{"compound": "Pt4Au", "space_group": "C2/m", "method": "HISS", "computed band gap E_g [eV]": 0.00}
{"compound": "tetragonal intermetallic Zr2Ga", "space_group": "I4/mcm", "method": "DFT-PBEsol", "stiffness matrix element C33 [GPa]": 169.2, "stiffness matrix element C44 [GPa]": 83.43, "Poisson's ratio (Hill)": 0.289, "speed of sound (longitudinal, polycrystalline) [km/s]": 5.175, "polycrystalline transverse sound velocity [km/s]": 2.817, "Debye temperature (elastic) [K]": 346.3}